r²SCAN ΔSCF on r²SCAN+rVV10 geometries predicts that a surface Ru atom (bonded to H and 9 Ru; 1.2 Å below the adsorbate-free surface's top heavy atom; one of 2 alike) beside intact adsorbed Hf(NEtMe)4 on 0.25 ML O(hcp)/Ru(0001)-(2×2) (adsorbate coverage of 0.57 per nm²) (remark: its lab check passed, but had no case like this) has a Ru 3d5/2 core-level binding energy relative to E_F (calibrated against one experimental peak) of 279.54 eV, a ΔE_B(Ru 3d5/2) relative to the substrate line of -0.46 eV, an initial-state term of ΔE_B(Ru 3d5/2) relative to the substrate line of -0.42 eV and a core-hole screening contribution to the Ru 3d5/2 BE shift relative to the substrate signal of -0.04 eV.